First-principles data

Within HSE, Zr2Fe8SiGe3 [Amm2] (no spin) is found to have a theoretical energy gap of 0.0 eV.
SrHOCl [P63mc] (biaxially strained by +2.25% in the (11-20) plane, cell otherwise fixed) was studied in r²SCAN (remark: doubtful), where its hole conductivity effective mass (directional harmonic mean) equals 2.215 mₑ.
Within GGA-PBEsol, Zr3AlN [Cmcm] ([010] axis strained uniaxially by +3%) is found to have an electronic DOS in a window of about ±0.2 eV centered on the Fermi energy of 0.655 states/eV per atom, an energy relative to the unstrained structure of 7.222 meV/atom and a uniaxial stress (tension positive) of 4.286 GPa.
Experiment gives unstrained Ac2O3 (hexagonal La2O3 type, P-3m1) a = 4.07, c = 6.29 Å (X-ray diffraction) and a density of 9.19 g/cm³ (X-ray diffraction). actinium oxide (Ac2O3) [P-3m1] (-3% isotropic strain within the (0001) plane) was studied in HSE, where its lattice parameter a equals 3.954 angstrom, its lattice constant c equals 6.545 angstrom, its crystallographic density Dx equals 9.406 g/cm³, its mean NN distance equals 2.481 angstrom, its shortest O–neighbor distance in the first coordination shell equals 2.402 angstrom and its largest O–ligand distance in the first coordination shell equals 2.798 angstrom.